Simulation summary

Compound; Symmetry; System; Theory; Remark; Result; lab value
triclinic C₁₆H₄Cl₄N₄; P1̄; under 1 GPa pressure; rVV10; doubtful; harmonic mean of the directional hole effective masses 1.332 m_e; -
monoclinic Mg₄ZnSe₂Te₃; Cm; -; r2SCAN; -; average electron effective mass 0.21 m_e; -
Kr; Fm-3m; at 6 GPa; HSE06+D3; -; "unit-cell edge length a 4.979 angstrom; density ρ 4.508 g/cm3; mean nearest-neighbour distance 3.521 angstrom; minimum distance from Kr to its nearest neighbors 3.521 angstrom; first-shell Kr bond distance (max.) 3.521 angstrom; volumetric strain -43.43 %"; Kr (fcc, Fm-3m) at ambient pressure: a = 5.71 Å, density = 3000 kg/m³
Cr4Mo3; C2/m; +1.5% biaxial strain in the (001) plane; PET-OMat-S (machine-learned potential); -; "elastic strain energy 7.431 meV atom⁻¹; average of the two in-plane principal stresses (tension taken as positive) 5.787 GPa"; -